Simulation summary

* ScPd4ZnGa2 [Immm]: PBEsol near-Fermi-level density of states (DOS, window half-width ≈ 0.4 eV) 0.379 states/eV per atom, energy relative to the P4/mmm ordering with 100% unlike pairs 15.18 meV/atom
* MnPtS2 [R-3m], no spin: PBEsol near-Fermi-level density of states (DOS, window half-width ≈ 0.4 eV) 1.197 states/eV per atom, E − EFM (FM-initialized reference) 358.4 meV per Mn atom
* titanium platinum selenide (Ti4PtSe10) [P-3m1]: r2SCAN+D3(BJ) near-Fermi-level density of states (DOS, window half-width ≈ 0.4 eV) 0.293 states/eV per atom
* W-Mo-Al-Co compound W2MoAl7Co [Cm]: vdW-DF2 near-Fermi-level density of states (DOS, window half-width ≈ 0.4 eV) 0.601 states/eV per atom
* Ag-In compound Ag8In3 [C2/m], +2.4% shear strain between [100] and [010]: BEEF-vdW near-Fermi-level density of states (DOS, window half-width ≈ 0.4 eV) 0.280 states/eV per atom
* scandium titanium bismuth phosphide (ScTi3Bi2P2) [P3m1], P3m1 order with 24% unlike pairs: AM05 (remark: doubtful: a label or description may not fit the structure that was computed) near-Fermi-level density of states (DOS, window half-width ≈ 0.4 eV) 0.669 states/eV per atom
* nickel gallium fluoride (NiGaF6) [R-3], spins ferromagnetic: LDA near-Fermi-level density of states (DOS, window half-width ≈ 0.4 eV) 0.414 states/eV per atom, spin polarisation near the Fermi level 58.27 %, maximum local spin moment 0.749 Bohr magnetons
* hafnium zirconium niobium telluride (HfZr2NbTe8) [C2/m]: r2SCAN+rVV10 near-Fermi-level density of states (DOS, window half-width ≈ 0.4 eV) 0.422 states/eV per atom
* Co-Cu-Ag-Al compound CoCuAgAl3 [I4/mmm]: HSE06 near-Fermi-level density of states (DOS, window half-width ≈ 0.4 eV) 0.292 states/eV per atom
* Ti-Pt-Al compound Ti2PtAl3 [P63/mmc], +2% biaxial strain in the (0001) plane: PBEsol+SOC near-Fermi-level density of states (DOS, window half-width ≈ 0.4 eV) 0.945 states/eV per atom, maximum local spin moment 0.296 Bohr magnetons, largest orbital moment magnitude on any atom 0.007 Bohr magnetons
* zirconium titanium tantalum sulfide (Zr2TiTaS8) [P-3m1]: r2SCAN+rVV10 near-Fermi-level density of states (DOS, window half-width ≈ 0.4 eV) 0.306 states/eV per atom
* platinum nickel germanide (Pt3Ni4Ge4) [P3m1], +1.6% uniaxial strain along [0001]: r²SCAN near-Fermi-level density of states (DOS, window half-width ≈ 0.4 eV) 0.410 states/eV per atom, strain energy per atom 1.024 meV/atom, uniaxial normal stress (compression negative) 1.437 GPa
* cadmium platinum silicide (CdPtSi) [Pnma]: r²SCAN near-Fermi-level density of states (DOS, window half-width ≈ 0.4 eV) 0.301 states/eV per atom
* Fe5B2Si [I4/mcm], at 6 GPa: r²SCAN near-Fermi-level density of states (DOS, window half-width ≈ 0.4 eV) 0.572 states/eV per atom, spin polarisation near the Fermi level -39.46 %, maximum local spin moment 2.434 Bohr magnetons
* manganese copper iridium silicide (Mn3Cu2IrSi6) [C2/m]: PBEsol near-Fermi-level density of states (DOS, window half-width ≈ 0.4 eV) 0.533 states/eV per atom, Hill-averaged shear modulus GH 63.70 GPa, E_Hill 173.8 GPa, isotropic Poisson ratio (VRH) 0.364, vL (polycrystal) 6.161 km s⁻¹, vt (polycrystal) 2.845 km s⁻¹
* Fe-Pd-Zn compound FePd2Zn [I4/mmm], spins up-down-up-down: PBEsol near-Fermi-level density of states (DOS, window half-width ≈ 0.4 eV) 1.156 states/eV per atom, maximum local spin moment 2.993 Bohr magnetons, total energy with respect to the ferromagnetically initialised state 189.7 meV per Fe atom
* Mn-Pd compound MnPd11 [Immm], +1.6% biaxial strain in the (001) plane: r²SCAN (remark: not the ground state) near-Fermi-level density of states (DOS, window half-width ≈ 0.4 eV) 1.119 states/eV per atom, spin polarisation near the Fermi level -20.60 %, maximum local spin moment 4.231 Bohr magnetons
* niobium telluride (NbTe) [P63/mmc]: r²SCAN near-Fermi-level density of states (DOS, window half-width ≈ 0.4 eV) 0.643 states/eV per atom
* Hf-Pd-Mn compound HfPdMn [I4mm]: PBEsol+SOC near-Fermi-level density of states (DOS, window half-width ≈ 0.4 eV) 0.652 states/eV per atom, maximum local spin moment 3.139 Bohr magnetons, largest orbital moment magnitude on any atom 0.028 Bohr magnetons
* Ga-Al-Bi compound Ga5Al3Bi8 [Amm2]: optPBE-vdW near-Fermi-level density of states (DOS, window half-width ≈ 0.4 eV) 0.094 states/eV per atom
* Mg5MnPt6 [Immm]: HSE12 (remark: not the ground state) near-Fermi-level density of states (DOS, window half-width ≈ 0.4 eV) 0.173 states/eV per atom, spin polarisation near the Fermi level -9.29 %, maximum local spin moment 4.493 Bohr magnetons
* CuCrO4 [Cmcm], +0.8% uniaxial strain along [100]: r²SCAN (remark: doubtful: this method may have relaxed the cell to another structure than the given one) near-Fermi-level density of states (DOS, window half-width ≈ 0.4 eV) 0.294 states/eV per atom
* NiPdAu7 [P-31m]: vdW-DF-cx near-Fermi-level density of states (DOS, window half-width ≈ 0.4 eV) 0.581 states/eV per atom
* La2SbTe [Cmme]: LDA near-Fermi-level density of states (DOS, window half-width ≈ 0.4 eV) 0.409 states/eV per atom
* Zn-Ir-Al compound Zn5Ir6Al [Immm], +2% uniaxial strain along [100]: r2SCAN+D3(BJ)-ATM near-Fermi-level density of states (DOS, window half-width ≈ 0.4 eV) 0.654 states/eV per atom, strain energy per atom 4.766 meV/atom, uniaxial normal stress (compression negative) 5.725 GPa
* cobalt iron nitride (CoFe3N4) [Pmm2]: vdW-DF2 near-Fermi-level density of states (DOS, window half-width ≈ 0.4 eV) 0.602 states/eV per atom
* Pu-Al compound PuAl3 [R-3m]: LDA (remark: not the ground state) near-Fermi-level density of states (DOS, window half-width ≈ 0.4 eV) 1.717 states/eV per atom, spin polarisation near the Fermi level 72.39 %, maximum local spin moment 4.767 Bohr magnetons
* Pt-Li-Ag compound Pt9LiAg2 [P-3m1]: OFR2 near-Fermi-level density of states (DOS, window half-width ≈ 0.4 eV) 0.791 states/eV per atom
* Sr4In2Zn6Sn3Ge5 [Fmm2], +1.5% biaxial strain in the (001) plane: HSE06 near-Fermi-level density of states (DOS, window half-width ≈ 0.4 eV) 0.177 states/eV per atom, strain energy per atom 3.749 meV/atom, average in-plane stress (tensile positive) 1.619 GPa
* indium gallium arsenide (In5Ga3As8) [C2/m]: HSE06 (remark: doubtful) near-Fermi-level density of states (DOS, window half-width ≈ 0.4 eV) 0.398 states/eV per atom
* nickel tungsten selenide (NiWSe4) [P2/c]: r²SCAN near-Fermi-level density of states (DOS, window half-width ≈ 0.4 eV) 0.625 states/eV per atom
* NiSb4Te7 [P-3m1]: r²SCAN (remark: doubtful: the average over energy may be far from the value at the Fermi level itself, and can even change the other way) near-Fermi-level density of states (DOS, window half-width ≈ 0.4 eV) 0.441 states/eV per atom